The (001) surface of LiUN2 (lithium uranium nitride) in I41/amd (16.5 Å film) was studied in PBEsol+D3(BJ) (remark: doubtful: it includes the strain energy of another functional's geometry), where its surface energy equals 1.39 J/m².

Within HSE06, the (100) surface of Ti2NbC (titanium niobium carbide) in C2/m (9.9 Å film) (remark: doubtful: it includes the strain energy of another functional's geometry) is found to have a surface energy of 2.34 J/m².

Within MS0, the (110) surface of Mo-Rh compound MoRh in P4/mmm (5.8 Å film) (remark: doubtful: it includes the strain energy of another functional's geometry) is found to have a surface energy of 3.26 J/m².

Within LDA, the (001) surface of Ca2RhN2 (calcium rhodium nitride) in I4/mmm (18.4 Å film) (remark: doubtful: it includes the strain energy of another functional's geometry) is found to have a surface energy of 1.03 J/m².

The (110) surface of Gd-Ag-Zn compound Gd2AgZn in P4/mmm (7.6 Å film) was studied in HISS (remark: doubtful: it includes the strain energy of another functional's geometry), where its surface energy equals 1.05 J/m².

Within HSE06, the (110) surface of PbZrF6 (lead zirconium fluoride) in Cmme (15.6 Å film) is found to have a surface energy of 0.26 J/m².

The (110) surface of IrRh2Pt in P4/mmm (7.6 Å film) was studied in HSEsol+SOC (remark: doubtful: it includes the strain energy of another functional's geometry), where its surface energy equals 3.01 J/m².

The (101) surface of Ir-Co compound IrCo4 in I4/mmm (7.6 Å film) was studied in r2SCAN (remark: doubtful: it includes the strain energy of another functional's geometry), where its surface energy equals 2.48 J/m².